Computed values

## CuAl2 (I4/mcm), free-standing 1.1 nm thick (100) film, 11 atomic layers, both faces Al-terminated and cut 1.09 Å above the next Al layer, with 3.5 O atoms/nm² adsorbed in an ordered layer on the top face, 300 K, current along [001]
RPBE on rescaled r²SCAN geometries results
remark: not checked against measurements; partly reconstructed from the ideal cut
width-normalised Sharvin conductance GSh/W: 7.43 G₀/nm
specific ballistic conductance Gb/A: 0.514 ×10¹⁵ S/m²
bulk-normalized ballistic conductance per area: 0.455
(σ/τ)/(σ/τ)_bulk at equal constant τ: 0.278
ballistic conductance normalized to the clean-film value in the same crystallographic direction: 0.514

## alpha-Al2O3 (R-3c), Cl on O's site next to Ga on Al's site, charge +2, spin 1/2, about C1 symmetry
DD-PBE0 on HSE06 geometries results
combined contribution of all aluminum atoms to the net spin magnetisation: -0.03 electrons
combined contribution of all chlorine atoms to the net spin magnetisation: 0.01 electrons
combined contribution of all gallium atoms to the net spin magnetisation: 0.00 electrons
combined contribution of all oxygen atoms to the net spin magnetisation: 1.02 electrons

## Ti2CN (#141), V_Ti-mediated Cr_Ti diffusion, an ordered alloy
DFT (r2SCAN) results
remark: this method missed its lab check; diffusion in real samples may be far faster
activation energy of diffusion with equilibrium vacancies, referenced to bulk Ti: 9.85 eV

## amorphous GaZnO_x (Ga/Zn = 5/1), O atom (neighbours Ga at 1.82 Å (which has 4 O), Ga at 1.86 Å (3 O), Zn at 1.95 Å (3 O); 2.93 Å from the defect) at an O vacancy (charge 0; the missing O was bonded to 3 Ga; nearest metals Ga at 1.4 Å, Ga at 1.6 Å, Ga at 2.6 Å, Ga at 3.3 Å and Ga at 3.3 Å)
LAK on r²SCAN geometries results
remark: such values missed their lab check; a learned potential made the glass; includes a lasting rearrangement of the glass
¹⁷O C_Q: 5.36 MHz
electric-field-gradient (EFG) asymmetry η: 0.40

## reactant complex (RC) for the ligand-exchange reaction Sn(CH3)Cl + Al(CH3)3 → Sn(CH3)2 + Al(CH3)2Cl in the gas phase, singlet
PBE0-D3(BJ)//ωB97X-D3(BJ) results
remark: not checked against measurements
relative enthalpy ΔH at 298 K (isolated reactants taken as zero): -47.0 kJ/mol

## pristine Pd(111) surface, reaction H2O → OH* + H* (dissociative adsorption), 1.05 nm² cell
RPBE//r²SCAN+rVV10 results
remark: r2SCAN+rVV10 missed its lab check on barriers; its electronic state is in doubt
transition-state energy relative to the adsorbed state: 1.21 eV
energy of the transition state above the separated reactants: 1.22 eV
activation energy of the reverse reaction: 0.57 eV

## [Cd(C2H4NO2)2(H2O)2] in aqueous solution, distorted octahedral, singlet, ligand bound by 2 amine N and 2 carboxyl O; ligand, in any protonation state: glycinate
B3LYP-D4/C-PCM with no outer waters results
bond distance d(O–H) for the H with the most positive atomic charge: 0.971 angstrom
ZPVE: 487.7 kJ/mol
number of atoms directly bonded to the cadmium atom: 6

## SiO2/Si(001) interface (model 2), Si dangling bond (backed by three Si, a model of the Pb1 centre) near the interface, 1.1 Å into the Si from interface 2, total charge +1, reaction: Si-H → H in one of that atom's back bonds
DFT (r2SCAN) results
remark: one path at one site in one model; the same calculation in HSE06 missed its lab check
reverse reaction barrier: 0.38 eV

## As3≡Ga• dangling bond near the HfO2/GaAs(110) interface, 1.0 Å into the GaAs from interface 1, the upper (110) face of GaAs against HfO2, total charge 0, reaction: Ga• + H2 → Ga-H + H
hybrid DFT (HSE06) results
remark: one path at one site in one model; an end point may not be fully relaxed; not checked against measurements
ΔE of reaction, isolated reactants to isolated products: 1.44 eV

## O vacancy with added N near the interface of orthorhombic Hf0.5Zr0.5O2(100) on amorphous SiO2, 0.3 Å into the orthorhombic Hf0.5Zr0.5O2 from interface 1
TASK results
remark: one site in one model; shallow levels aren't counted; the passivant doesn't stay bonded at the defect; includes a wider rearrangement of the stack; a more oxidized form may be more stable; its depth differs with its charge
lowest-energy charge state with the Fermi level at the valence-band maximum of orthorhombic Hf0.5Zr0.5O2: 5 e

## non-crystalline In–Ga–Zn oxide with [In]:[Ga]:[Zn] = 2:1:3, H atom (neighbours Ga at 1.82 Å (which has 4 O), In at 1.88 Å (5 O); nearest O at 2.37 and 2.42 Å; H at 1.58 Å) at an O vacancy with two H 3.6 and 3.9 Å away (charge +2; as one H on metal and a hydroxyl; the missing O was bonded to 1 In and 3 Zn; the metals nearest to the vacant site are Zn at 1.7 Å, Zn at 2.2 Å, Zn at 2.2 Å, In at 2.5 Å and Zn at 3.0 Å)
LAK on r²SCAN geometries results
remark: such values missed their lab check, which had only other elements; a learned potential made the glass
²H quadrupole coupling constant C_Q: 0.068 MHz
electric-field-gradient (EFG) asymmetry η: 0.26

## Ir self-diffusion along the coincidence interface of Ir(111) with bcc Ta(110), matched at 6:5 surface cells, rotated by 19.5°, Ta strained by 0.8% and -1.3%
DFT-PBEsol results
remark: the same calculation in r2SCAN missed its lab check; an idealized interface; metastable, as the host can rebuild around the defect
Arrhenius activation energy for diffusion along [-101], including any point-defect formation term: 3.19 eV
Arrhenius activation energy for diffusion along [1-21], including any point-defect formation term: 3.23 eV

## reaction of [Ru(OH)4(H2O)2] with H3PO4 in water to give [Ru(H2PO4)(OH)3(H2O)2] and H2O, ligand, in any protonation state: phosphate
ωB97M-V/SMD//B3LYP-D4 with 12 explicit outer waters results
remark: not checked against measurements, and ωB97M-V/SMD's mean absolute error on binding constants is 2.5 log units
log K at 25 °C: 0.6
ΔG°_rxn(25 °C): -3.4 kJ/mol

## BaTiO3–CaTiO3 perovskite superlattice with (111) orientation, 1 and 1 cation planes in turn, stress-free, space group R3
r²SCAN+rVV10 results
remark: not checked against measurements
mean Ba–X distance (X = bonded atom): 2.770 angstrom
minimum first-shell bond length R_min of Ba: 2.666 angstrom
effective number of nearest neighbors around Ba: 11.6
maximum Ba displacement from the ideal position: 0.12 angstrom
mean Ca–X distance (X = bonded atom): 2.563 angstrom
minimum first-shell bond length R_min of Ca: 2.499 angstrom

## bare MgO(100) surface, ordered monolayer of the carboxylic acid C13H26O2 (R-COOH → RCOO* + H*, R = dodecyl, H* on a surface anion)
r²SCAN+rVV10 on rev-vdW-DF2 geometries results
remark: not checked against measurements; a small difference, which magnifies errors
reaction energy ΔEr per molecule inserted into the monolayer (from 3.25 to 3.79 molecules/nm², negative if downhill): -2.6 eV
reaction energy ΔEr per molecule inserted into the monolayer (from 3.79 to 4.55 molecules/nm², negative if downhill): -3.2 eV

## β-Si3N4(0001) with 6.0 F and 6.0 NH per nm², ligand transfer F* + Hacac → acac* + HF, which hands acac to a top Si atom (originally bonded to 3 N and 1 F), 1.50 nm² cell
RPBE//r²SCAN+rVV10 results
remark: not checked against measurements
reactant adsorption energy before reaction (negative means binding): 0.19 eV
reaction energy at infinite separation of both reactants and products: 1.38 eV
reaction energy to the adsorbed products, referenced to the separated reactants, excluding desorption: 1.42 eV
E_des(product): -0.04 eV

## 4H-silicon carbide, Ir on the Si site (Ir_Si), 4H polytype, charge -1, spin 1, on the hexagonal site of Si, about Cs symmetry, nucleus: Si with 4 C at 1.85 to 1.90 Å, 3.11 Å from the atom with the most spin, mean of 2 alike
hybrid DFT (HSE06) results
remark: the ground state is unsure
atomic spin population (Voronoi partitioning): 0.041 electrons
s-orbital spin population in the atom's PAW sphere: 0.003 electrons
integrated p spin density inside the atomic PAW sphere: 0.003 electrons
d-orbital spin population in the atom's PAW sphere: 0.009 electrons

## clean GaAs(110) surface after addition of 1.5 Cl/nm², recoil ejection of Cl from the surface, kick along the outward normal to the Cl atom, which has 1 Cl-Ga bond to the surface and is outermost, 1.35 nm² cell at 0 K
DFT (r2SCAN) results
remark: not checked against measurements
neutral Cl removal energy at frozen geometry: 4.08 eV

## Ge(111), with one H on each top Ge atom, etch step (*Ge)GeHCl2 → *GeH + GeCl2(g) (GeCl2 leaving), 1.25 nm² cell
r²SCAN+rVV10 results
length of the newly formed Ge–H bond in the product: 1.54 angstrom

## rutile-structured TiO2 with Ti-site co-substitution of 3 P and 1 Li per 16-f.u. supercell, lowest arrangement found, stress-free, space group P1
r²SCAN+rVV10 results
remark: not checked against measurements; the rutile cell can't hold a distortion that may lower it
O weight at the valence band maximum (VBM): 0.97
relative contribution of Ti orbitals to the CB edge: 0.93
relative contribution of O orbitals to the CB edge: 0.06

## NbOI2-structured monolayer TaOBr2, relaxed from a polar start
r²SCAN+rVV10 results
remark: not checked against measurements; it has no polar well
thickness measured from the bottom atomic plane to the top atomic plane: 4.23 angstrom

## non-crystalline In–Ga–Zn oxide with [In]:[Ga]:[Zn] = 2:1:1, O atom (bonded to 1 In and 2 Ga; 3.00 Å from the defect) at an O vacancy (charge +2; the missing O was bonded to 1 In, 2 Ga and 1 Zn; nearest metals In at 1.9 Å, Ga at 2.2 Å, Zn at 2.2 Å, Ga at 2.3 Å and Zn at 2.9 Å)
DFT (r2SCAN) results
remark: such values missed their lab check; a learned potential made the glass
¹⁷O C_Q: 4.90 MHz
electric-field-gradient (EFG) asymmetry η: 0.44

## beta-gallium oxide, Se on the O site (Se_O), on the O site with 4 Ga neighbours at a mean 2.01 Å, net spin 0 μB at charge +6 and 1 μB at charge +5
HISS results
remark: it has rearranged away from the named sites; one charge is never the lowest (negative U); an unsure charge correction; such values missed their lab check
relaxation energy in charge state +6, from the equilibrium geometry of charge state +5: 2.53 eV
Huang–Rhys factor on the q = +6 potential energy surface, starting from the q = +5 structure: 44
effective phonon frequency ħΩ for charge state +6 in the +6/+5 configuration coordinate diagram: 55 meV
relaxation energy in charge state +5, from the equilibrium geometry of charge state +6: 2.25 eV
Huang–Rhys factor on the q = +5 potential energy surface, starting from the q = +6 structure: 64
effective phonon frequency ħΩ for charge state +5 in the +6/+5 configuration coordinate diagram: 32 meV

## freestanding (101)-oriented Hf0.5Zr0.5O2 thin film 6 cation layers thick, cut from the ferroelectric orthorhombic Pca2_1 phase, polar axis c, Hf and Zr in alternate planes, 1×2 cell, with 1 × (O²⁻ added on the positive face and O²⁻ taken off on the negative face) per 74 Å² cell
PBEsol on r²SCAN+rVV10 geometries results
remark: not checked against measurements; the bare film is only metastable
surface charge-pair formation energy E_f with respect to the clean film (per pair, negative when favoured): -1.121 eV

## atomic Si adsorbed on Co/Si-terminated CoSi2(110)
rev-vdW-DF2 results
shortest adsorbate-surface Si-Si bond length: 2.33 angstrom
shortest adsorbate-to-substrate Si–Co bond distance: 2.51 angstrom

## polar orthorhombic (Pca21) HfO2 with Ca on 6.25% of the cation sites and compensating vacancies on 3.12% of the O sites, (111) film at +2% biaxial strain, one quasi-random Hf30Ca2O62 cell, uniform polarization reversal through the tetragonal structure
r²SCAN+rVV10 results
remark: the tetragonal structure is distorted
volume per cation at the transition state: 33.99 Å³
computed Eg (at the transition state): 4.19 eV

## aqueous Sn(OH)F2-OSn(OH)3 + H2O2 reaction (Sn–O cleaved, etchant O–O bond preserved, SnO2 cluster model), 3 further explicit waters, etchant at 1 mol/L, a path on which the metal first binds the new group
PBE0-D3(BJ)/SMD//B3LYP-D4 results
remark: this method missed its lab check; includes the metal's uptake of water; the metal may hold too few waters; forms with a further bridge, which can be much lower, were left out
G_rel of the reactant complex (RC) at 25 °C, with the infinitely separated reactants set to zero: -107.3 kJ/mol
ΔG of TS1 for Sn-O bond formation at 25 °C with respect to the separate reactants: -76.9 kJ/mol
intermediate free energy referenced to the free reactants (bond not yet broken, entering group other than water bonded to the metal, 25 °C): -114.5 kJ/mol
ΔG of the product complex vs. separated reactants (25 °C): -86.6 kJ/mol

## monoclinic HfO2, space group P21/c, with Ba on 6.25% and Nb on 12.5% of cation sites, stress-free, one quasi-random Hf26Nb4Ba2O64 cell
DFT-PBEsol results
remark: not checked against measurements
orientationally averaged ε∞: 5.20

## a-In2O3, In atom (neighbours O at 2.08, 2.10, 2.14 and 2.30 Å; H at 1.88 Å; nearest metal In at 3.29 Å; 1.88 Å from the defect) at an O vacancy holding two H (charge +2; as one H on metal and a hydroxyl; the missing O was bonded to 3 In; nearest metals In at 2.2 Å, In at 2.3 Å, In at 2.4 Å, In at 3.2 Å and In at 3.2 Å)
LAK on r²SCAN geometries results
remark: such values missed their lab check, which had only other elements; a learned potential made the glass
¹¹⁵In NMR quadrupolar coupling parameter C_Q: 359 MHz
electric-field-gradient (EFG) asymmetry η: 0.27

## hexagonal La2O3(0001) hydroxylated to 10.0 OH groups/nm², Zr atom (in C6H18N3Zr; bonded to 3 N, and to 3 O of the surface) of the adsorbed product of the step O-H* + Zr(NMe2)4 → O-Zr(NMe2)3* + HNMe2, coverage 0.83 per nm²
r²SCAN ΔSCF on r²SCAN+rVV10 geometries results
remark: not checked against measurements; one of several forms of this termination; the surface is metastable, as it has a lower form; the product may have lower forms; a little less sure, as it converged slowly; less sure for a transition metal in a compound
Zr 3d5/2 XPS binding-energy shift relative to Zr bonded to 4 N in gas-phase tetrakis(dimethylamino)zirconium: -1.27 eV
final-state (screening) part of the Zr 3d5/2 shift (relative to Zr bonded to 4 N in gaseous Zr(NMe2)4): -0.78 eV

## B–N bond cleavage in B(NH2)(OH)–NHB(NH2)2 (cluster model of BN) by aqueous H3PO4, 3 further explicit waters, etchant at 1 mol/L, associative path
ωB97M-V/C-PCM//B3LYP-D4 results
remark: this method missed its lab check
ΔG of the product complex vs. separated reactants (25 °C): -53.8 kJ/mol

## F-43m InP host with thallium incorporated at 3.12% of the indium lattice positions (6.1×10²⁰ cm⁻³), periodic array of neutral dopants, at the undoped r2SCAN+rVV10 lattice, site symmetry -43m
DFT (r2SCAN) results
remark: not checked against measurements
mean NN distance dNN of Tl: 2.592 angstrom
Tl displacement from the substitutional site: 0.00 angstrom
average bond length of the replaced host atom before doping: 2.549 angstrom